Simulation summary

low-density amorphous InGaZnO4 (5.24 g/cm³), O atom (bonded to 2 Ga and 1 Zn; 3.35 Å from the defect) at an O vacancy holding one H (charge +1; as H on metal; the missing O was bonded to 2 In and 1 Zn; nearest metals In at 2.0 Å, In at 2.1 Å, Zn at 2.2 Å, Zn at 3.1 Å and Ga at 3.2 Å) by DFT-r2SCAN (remark: such values missed their lab check; a learned potential made the glass) => ¹⁷O QCC (C_Q) 4.88 MHz, quadrupolar asymmetry 0.79